r²SCAN run on Zr3Ti (space group P63/mmc) finished: bare Drude plasma energy = 3.74 eV, lowest-energy plasmon = 9.54 eV, −ε′/ε″ (633 nm) = 0.07, solar absorptance at zero transmittance = 37 %, VLT (10 nm film) = 15 %, bandwidth of hyperbolic dispersion = 0.00 eV
r²SCAN+rVV10 run on PdNpBr6 (space group C2/m) finished: calculated direct gap E_g^dir = 1.07 eV, calculated band gap in the presence of spin-orbit coupling = 1.00 eV